Simulation summary

Ba2HfS2Te2 (I4/mmm) by PBEsol (remark: without LO-TO splitting) => top zone-centre optical mode 331 1/cm
Mo3W5 (I-4m2, #119) by rev-vdW-DF2 => average DOS within approximately ±0.2 eV of the Fermi level 0.521 states/eV per atom
CuRu3Si2 (P4/mmm, #123) by PET-MAD-S 1.6 (machine-learned potential) => G_VRH 106.1 GPa, Young's modulus E in the Hill approximation 274.0 GPa, elastic tensor component C11 367.0 GPa, elastic tensor component C12 160.5 GPa, elastic tensor component C13 154.8 GPa, elastic tensor component C33 303.4 GPa
W2STe3 (P-3m1) by r2SCAN+rVV10 (remark: without LO-TO splitting) => top zone-centre optical mode 385 1/cm